DFT (r2SCAN) run on Co-terminated fluorite CoSi2(100) with a flat, clean surface, primitive surface cell finished: first interlayer spacing relaxation (negative if contracted) = -7.2 %
DFT (r2SCAN) run on C11b MoSi2(101), Si termination, smooth bare surface, termination with the outermost layer 0.98 Å above the (Si) layer beneath it, primitive surface unit cell finished: first interlayer spacing relaxation (negative if contracted) = 19.5 %
DFT (r2SCAN) run on clean, flat face-centered cubic Cu(100) surface, primitive surface mesh finished: first interlayer spacing relaxation (negative if contracted) = -3.1 %
DFT (r2SCAN) run on clean, flat face-centered cubic Ir(110) surface, surface unit cell of area 125 Å² finished: first interlayer spacing relaxation (negative if contracted) = -13.9 %
DFT (r2SCAN) run on Al-terminated L12 Al3Li(100) with a flat, clean surface, primitive surface mesh finished: first interlayer spacing relaxation (negative if contracted) = 0.3 %